{"formula": "4H-SiC", "sg": "P6_3mc", "case": "substitutional B impurity at the C site, 4H polytype, charge 0, spin 1/2, on the quasi-cubic site of C, about C1 symmetry, nucleus: C with 4 Si at 1.87 to 1.90 Å, 3.15 Å from the atom with the most spin", "xc": "r2SCAN on HSE06 geometries", "remark": "in a test radical the isotropic part was over 25% off the all-electron value", "isotropic ¹³C hyperfine coupling a [MHz]": 4.29, "axial ¹³C hyperfine coupling b (A∥ = a + 2b) [MHz]": 2.95}